Calculated properties

Task: estimate the CCSD(T)//ωB97X-D3(BJ) result for the gas-phase dissociation CF3COMe → CH3C(O)CF2 + F (parent molecule: 1,1,1-trifluoroacetone) (remark: not checked against measurements).
Answer: BDE at 0 K 5.03 eV

Task: estimate the CCSD(T)//ωB97X-D3(BJ) result for the vapor-phase elimination of atomic Cl from GaClBr to give GaBr (remark: not checked against measurements).
Answer: BDE at 0 K 2.02 eV

Q: What does HSE06 on r²SCAN geometries give for an In atom (bonded to 6 O at 2.13 to 2.32 Å) in a-In–Ga–Zn–O with cation ratio In:Ga:Zn = 3:1:2 (melt-quench model no. 1, without defects) (remark: such values missed their lab check, which had only other elements; a learned potential made the glass; the sign means little, as η is near 1)?
A: The ¹¹⁵In NMR quadrupolar coupling parameter C_Q is 87 MHz.

Q: What does HSE06 hybrid DFT give for a manganese substitutional on aluminum in α-Al2O3 (space group R-3c, #167) (ground-state structure at each charge state q) (remark: not checked against measurements)?
A: The (0/-) charge transition level above the VBM is 3.88 eV, the dε(0/-1)/dP, referenced to the VBM is 26 meV/GPa and the shift per unit pressure of the (0/-1) trap depth measured from the conduction band edge, E_C − E_T is 25 meV/GPa.

Q: What does PBEsol + non-self-consistent spin-orbit coupling on rescaled r²SCAN geometries give for a freestanding 1.09-nm-thick (110)-oriented thin film of Ir (space group Fm-3m, #225) (8-atomic-layer slab, ordered H adsorption on the top side at a coverage of 9.5 × 10¹⁴ atoms/cm², conduction along [001] at 300 K) (remark: not checked against measurements; for the clean film: a lower magnetic state may have been missed; for the clean film: functionals differ widely on its moments)?
A: The ballistic conductance ratio G/G_clean (same crystallographic direction) is 0.960.

Q: What does RPBE//rev-vdW-DF2 give for Ru(CH2CHCHCH2)* → Ru(CH2CHCHCH)* + H* on Ru(0001)?
A: The energy barrier for the surface reaction from the adsorbed initial state is 0.51 eV.

Task: estimate the LAK on r²SCAN geometries result for an O atom (neighbours Ga at 1.92 Å (which has 3 O), Zn at 1.95 Å (4 O), In at 2.06 Å (4 O), In at 2.31 Å (5 O); 2.47 Å from the defect) at an O vacancy (charge +1; the missing O was bonded to 2 In, 1 Ga and 1 Zn; nearest metals Ga at 1.6 Å, In at 2.2 Å, In at 2.3 Å, Zn at 2.6 Å and Ga at 3.2 Å) in a-In–Ga–Zn–O with cation ratio In:Ga:Zn = 3:1:1 (remark: not checked against measurements; a learned potential made the glass; the structure isn't a minimum in HSE06; it may ionize in a larger cell; this form is never the stable one in HSE06).
Answer: isotropic component of the ¹⁷O hyperfine tensor -80.0 MHz, smallest-magnitude principal value of the ¹⁷O hyperfine tensor -68.0 MHz, ¹⁷O HFC tensor principal value of intermediate magnitude -68.0 MHz and principal value of A(¹⁷O) with the largest magnitude -104 MHz

Task: estimate the HSE06 on r²SCAN geometries result for a Ga atom (bonded to 5 O; to 4 O without the defect; 3.84 Å from the defect) at an O vacancy holding one H (charge -1; as H on metal; the missing O was bonded to 1 In and 2 Ga; nearest metals Ga at 1.7 Å, Ga at 1.8 Å, In at 2.5 Å, Ga at 3.4 Å and Zn at 3.4 Å) in non-crystalline InGaZnO4 formed by cooling at 270 kelvin per picosecond (remark: such values missed their lab check; a learned potential made the glass; metals trap two of the electrons, and in HSE06 such forms are almost never as stable as charge +1; includes a lasting rearrangement of the glass).
Answer: ⁷¹Ga NMR quadrupolar coupling parameter C_Q -22.7 MHz

Q: What does harmonic transition-state theory on RPBE//rev-vdW-DF2 give for RhH(PF3)3* → Rh(PF3)3* + H* on Rh(111) (remark: a bond is so stretched that an adsorbate may be little more than its pieces)?
A: The log10 of the backward rate constant in site⁻¹ s⁻¹ at 300 °C and unit coverages is 11.7.

Task: estimate the r²SCAN+rVV10 result for tetrakis(ethylmethylamido)hafnium adsorbed on a full inhibitor layer of bis(dimethylamino)dimethylsilane (bound by SiMe2(NMe2)2 + H* → SiC4H12N* + C2H7N; 2.1 per nm²) on amorphous SiO2 with 4.1 OH per nm² (1.45 nm² cell) (remark: one patch of a glass that a learned potential made; the slab has a lower form).
Answer: shortest hydrogen–silicon distance, from the molecule to the surface 3.06 Å, z-position of the precursor Hf relative to the top heavy atom of the undisturbed layer 2.3 Å and net charge of the adsorbed molecule by Bader charge analysis 0.01 e

Q: What does r2SCAN meta-GGA give for decohesion at a (111) layer of aluminum atoms substituting for copper in Cu (space group Fm-3m, #225) (aluminum sheet concentration 4.52/nm², equivalent to 1 in every 4 primitive planar cells, neutral supercell, split at an interlayer distance of 2.06 Å) (remark: not checked against measurements)?
A: The relaxed work of separation W_sep (both surfaces combined) is 2.97 J/m2.

Task: estimate the binary-encounter-Bethe (BEB) theory on Hartree-Fock orbitals with an ωB97M-V threshold result for gaseous Si(SiH3)Cl (name: chloro(silyl)silicon) (remark: not checked against measurements).
Answer: rate coefficient for ionization by electron impact (Maxwell–Boltzmann distribution, k_BT_e = 2 eV) 5.6e-16 m³/s, rate coefficient for ionization by electron impact (Maxwell–Boltzmann distribution, k_BT_e = 3 eV) 3.7e-15 m³/s, rate coefficient for ionization by electron impact (Maxwell–Boltzmann distribution, k_BT_e = 5 eV) 2e-14 m³/s and rate coefficient for ionization by electron impact (Maxwell–Boltzmann distribution, k_BT_e = 10 eV) 9.3e-14 m³/s

Task: estimate the optB88-vdW//r²SCAN+rVV10 result for the reaction Ru(tmm)(CO)3 → C7H5O3Ru* + H* (by C-H scission; Ru(tmm)(CO)3 = tricarbonyl(trimethylenemethane)ruthenium) at a full inhibitor layer of (dimethylamino)trimethylsilane (bound by SiMe3(NMe2) → SiC5H14N* + ½ H2; 2.0 per nm²), less one molecule per cell, on bare Co(0001) slab (1.47 nm² supercell) (remark: not checked against measurements; no path to this product was searched).
Answer: ΔE_rxn (separated reactants → adsorbed products) -2.73 eV

Q: What does PBEsol on r²SCAN+rVV10 geometries give for wurtzite AlN with a nitrogen vacancy at a 180° domain wall on the (10-10) plane (zigzag IDB*, +2% biaxial strain perpendicular to c, q = +1, 93 Å² of wall per defect, moving wall constrained to stay flat) (remark: not checked against measurements; uncorrected for its images' field, which can attract the wall)?
A: The easier-direction activation barrier for a domain-wall step across the defect is 1.973 eV, the E_b (wall step through the defect, harder direction) is 2.156 eV, the E_a for domain-wall motion past the defect (overall, easy direction) is 2.458 eV and the ΔE_barrier for the DW to pass the defect, overall, harder direction is 2.475 eV.

Task: estimate the r²SCAN+rVV10 result for hexafluoroacetylacetone (enol) adsorbed on bare Mo(110) (undissociated, 0.89 molecules/nm²).
Answer: E_def,surf 0.31 eV, adsorbate distortion energy 3.84 eV, interaction energy of the strained adsorbate and surface in the distortion/interaction analysis -7.79 eV and nonlocal vdW term of the adsorption energy -0.83 eV

Task: estimate the r2SCAN meta-GGA result for Y2Ni12As7 (space group P-6, #174) (r2SCAN lattice parameters and atomic positions).
Answer: v_F (Fermi-surface average) 2.21 ×10⁵ m/s

Task: estimate the r²SCAN+rVV10 result for a single Ir adatom on bare CoSi2(111), ending in a Si-Co-Si trilayer (remark: this method missed its lab check on metal adatoms).
Answer: adatom adsorption energy, E_ads = E(slab+atom) − E(slab) − E(atom) -7.972 eV

Task: estimate the r²SCAN-D4//ωB97X-D3(BJ) result for the gas-phase dissociative ionization e⁻ + WO2(NMe2) → WO2 + NMe2⁺ + 2 e⁻ (remark: not checked against measurements; a ground state's spin is unsure; the ion is taken intact, though it has a lower isomer).
Answer: reaction threshold energy from thermochemistry at 0 K 12.87 eV

Q: What does optB88-vdW//rev-vdW-DF2 give for the reaction Al(CH3)3* → Al(CH3)2* + CH3* on Al-terminated θ-CuAl2(001) precovered with 2.2 hfac per nm² (1.83 nm² cell, hfac: hexafluoroacetylacetonate) (remark: the same calculation in rev-vdW-DF2 missed its lab check on clean surfaces' barriers; the surface itself rearranges; counts from the reactant's rearranged layer; the search may have missed a lower arrangement of the layer)?
A: The E_TS relative to the gas-phase reactant is -0.25 eV.

Q: What does scalar-relativistic ωB97M-V give for the isolated neutral S–K diatomic system (lowest-energy state found, with respect to the isolated atoms) (remark: not checked against measurements)?
A: The pair potential V(r) at r = 0.45 Å is 970.7 eV, the pair potential V(r) at r = 0.5 Å is 730.1 eV, the pair potential V(r) at r = 0.6 Å is 445.6 eV, the pair potential V(r) at r = 0.7 Å is 294.4 eV, the pair potential V(r) at r = 0.8 Å is 199.3 eV and the pair potential V(r) at r = 0.9 Å is 130.4 eV.

Task: estimate the r²SCAN+rVV10 + SOC result for substitutional Mn–S vacancy complex, with Mn at the W site, in freestanding monolayer 2H-WS2 (remark: such values missed their lab check).
Answer: (-/2-) charge transition level above the VBM 2.40 eV, (-/2-) charge transition level below the CBM -0.69 eV and ε(-1/-2) − E_vac -3.32 eV

Q: What does PBEsol ΔSCF on HSE06 geometries give for an added N atom (bonded to 3 Al at 1.85 to 1.91 Å and 1 Zn at 2.04 Å; 2.4 Å into the amorphous Al2O3 from the interface) at an O vacancy with 2 N in place of 2 O beside it (charge 0; 1.3 Å into the amorphous Al2O3 from the interface) in a stack of amorphous Al2O3 on amorphous InGaZn4O7 (remark: atoms' shifts narrowly missed their lab check; one small model of the interface; includes a wider rearrangement of the stack; atoms move off their sites)?
A: The XPS binding energy of N 1s from the valence-band edge of amorphous InGaZn4O7, with single-line calibration to experiment is 394.30 eV.

Task: estimate the transition-state theory on optB88-vdW//r²SCAN+rVV10 result for the reaction [C4H10O3P]H* + MoCl5 → [C4H10O3P]MoCl4* + HCl at a full inhibitor layer of butylphosphonic acid (bound by BuPO3H2 + OH* → PC4H10O3* + H2O; 3.3 per nm²) on amorphous HfO2 surface bearing 6.7 OH groups per nm² (at a gas pressure of 10 Pa, in a 1.19 nm² simulation cell) (remark: not checked against measurements; an unconfirmed saddle; one patch of a glass that a learned potential made; the separated products may be too high; with estimated vibrations).
Answer: log10 of the net rate per site in s⁻¹ at 250 °C, ignoring competing reactions -1.9, log10 of the net rate per site in s⁻¹ at 400 °C, ignoring competing reactions -1.4 and log10 of the net rate per site in s⁻¹ at 550 °C, ignoring competing reactions -1.2

Task: estimate the ωB97X-D3(BJ) result for gaseous SnMe3Et⁺ (doublet, cation of: ethyltrimethyltin).
Answer: Hirshfeld atomic charge of Sn 0.66 e, Hirshfeld fragment charge per coordinated methyl group 0.00 e, Hirshfeld fragment charge of C2H5 0.34 e, Hirshfeld spin population on the Sn atom 0.17, Hirshfeld fragment spin population per methyl ligand 0.03 and Hirshfeld spin population of the C2H5 ligand 0.74